First-principles data

Crystal	Case	Functional	Remark	Lowest principal static permittivity	Middle principal static permittivity	Highest principal static permittivity
NaTaO$_{3}$ (perovskite)	(111)-oriented film under +2% biaxial strain, space group P21/c, pseudocubic axes with a ≤ b ≤ c, single domain, 0 K, constant strain	r²SCAN+rVV10 with PBEsol's Born charges and ε∞	this method missed its lab check; its force constants are noisier than usual; the soft mode is very sensitive to the pseudopotentials	168	259	377
Ruddlesden-Popper Sr$_{5}$Ti$_{4}$O$_{13}$ supercell (2 f.u.) in which Ba replaces 1 of the Sr atoms	stress-free, space group P1, the ideal Ruddlesden-Popper cell's axes a ≤ b, single domain at 0 K and fixed strain	GGA-PBEsol	the same calculation in r2SCAN+rVV10 missed its lab check; a very soft mode makes the permittivity uncertain along one axis; functionals disagree over twofold along one direction; functionals disagree on whether it's polar; the cell is polar, so this may be a frozen ferroelectric's response	52.6	340	590
RP-phase Ba$_{4}$Hf$_{3}$O$_{10}$	(001) layer, +2% equibiaxial strain, I4/mmm monodomain, Ruddlesden-Popper aristotype axes a ≤ b, constant-strain conditions at 0 K	r²SCAN+rVV10 with PBEsol's Born charges and ε∞	not checked against measurements; functionals give different space groups	20.8	52.7	52.7
SrZrO$_{3}$ perovskite with 2 Bi on Sr sites and 1 strontium vacancy per 8 f.u.	lowest-energy configuration found, zero stress, space group Pm, pseudocubic axes a ≤ b ≤ c, single-domain response at 0 K and constant strain	DFT-LDA	the same calculation in r2SCAN+rVV10 missed its lab check; the cell is polar, so this may be a frozen ferroelectric's response	30.9	39.2	46.1
rutile TiO2 with 2 Al for Ti and 1 Mo for Ti in 8 formula units	lowest arrangement found, stress-free, space group C2, the ideal rutile cell's axes a ≤ b, single domain at 0 K and fixed strain	GGA-PBEsol	the same calculation in r2SCAN+rVV10 missed its lab check; functionals give different space groups; the cell is polar, so this may be a frozen ferroelectric's response; undoped rutile TiO2 comes out much too soft	33.1	67.4	217
TiO$_{2}$ in the rutile structure with B on 1 of the Ti sites and F on 1 of the O sites in 16 formula units	lowest-energy ordering found, stress-free lattice, symmetry P1, ideal rutile axes chosen so that a ≤ b, single domain, mechanically clamped response at 0 K	r²SCAN+rVV10 with PBEsol's Born charges and ε∞	this method missed its lab check; the rutile cell can't hold a distortion that may lower it; the cell is polar, so this may be a frozen ferroelectric's response; undoped rutile TiO2 comes out much too soft	105	117	167
MgO/ZnO superlattice (rock salt, (111) orientation)	stress-free R$\bar{3}$m phase, 3/1 cation-plane repeat, pseudocubic a ≤ b ≤ c, monodomain, clamped (constant strain) at 0 K	r²SCAN+rVV10 with PBEsol's Born charges and ε∞	not checked against measurements; r2SCAN+rVV10 misses the rise in permittivity seen in real (Be,Mg)O films	11.1	12.4	12.4
rutile TiO2 with 1 Sc for Ti and 1 interstitial Li in 16 formula units	lowest arrangement found, stress-free, space group P1, the ideal rutile cell's axes a ≤ b, single domain at 0 K and fixed strain	DFT-LDA	the same calculation in r2SCAN+rVV10 missed its lab check; the rutile cell can't hold a distortion that may lower it; undoped rutile TiO2 comes out much too soft	111	135	193
BaTiO$_{3}$ perovskite, 2 Ba replaced by K and 2 Ti replaced by Nb, 8 formula units	one SQS configuration, stress-free cell, SG Cm, axes ordered a ≤ b ≤ c (pseudocubic), single domain, 0 K, fixed strain	r²SCAN+rVV10 with PBEsol's Born charges and ε∞	this method missed its lab check; the cell is polar, so this may be a frozen ferroelectric's response	36.5	123	165
(110) superlattice composed of the perovskites CaTiO$_{3}$ and CaZrO$_{3}$	(1/1) cation-plane superlattice, fully relaxed to zero stress, SG P21/c, pseudocubic setting a ≤ b, single-domain, 0 K, constant strain	GGA-PBEsol	the same calculation in r2SCAN+rVV10 missed its lab check; r2SCAN+rVV10 overestimates undoped CaTiO3's permittivity	27.9	38.6	41.3
Ca/Zr co-doped BaTiO$_{3}$ perovskite (2 Ca replacing Ba and 2 Zr replacing Ti per 8 f.u.)	one SQS configuration, stress-free cell, SG Cm, axes ordered a ≤ b ≤ c (pseudocubic), single domain, 0 K, fixed strain	r²SCAN+rVV10 with PBEsol's Born charges and ε∞	this method missed its lab check; functionals disagree over twofold along one direction; the cell is polar, so this may be a frozen ferroelectric's response; its symmetry isn't settled	23.4	59.2	60.8
rutile TiO$_{2}$ with 1 Ti replaced by Ga and 1 by P in a supercell of 16 formula units	lowest-energy ordering found, stress-free lattice, symmetry P1, ideal rutile axes chosen so that a ≤ b, single domain, mechanically clamped response at 0 K	r²SCAN+rVV10 with PBEsol's Born charges and ε∞	this method missed its lab check; the rutile cell can't hold a distortion that may lower it; the cell is polar, so this may be a frozen ferroelectric's response; undoped rutile TiO2 comes out much too soft	123	128	181